Simulation summary

GGA-PBEsol gives Cu3In4 in C2/m an average Cu-site bond length (8 nearest neighbors) of 2.665 Å. GGA-PBEsol predicts that MnCuSi in Cm (remark: doubtful) has an average Cu-site bond length (8 nearest neighbors) of 2.488 Å.